DFT results

Crystal, Symmetry, System, Theory, Remark, RPBE adsorption energy of H [eV], RPBE adsorption energy of CO [eV], RPBE adsorption energy of H relative to that of CO [eV]
MgPd2In2Sn, R3m, (0001) surface, RPBE, relaxed again to a volume 12% larger than its try's, 0.28, -0.33, 0.60